Simulation summary

With HSE06 on r2SCAN+rVV10 geometries, we obtain for an anatase-phase TiO2/SnO2 superlattice with (100) interfaces (2 and 2 cation planes in turn, stress-free) (remark: not checked against measurements) an energy relative to 0.5 anatase TiO2 + 0.5 rutile SnO2 of 172.2 meV per formula unit.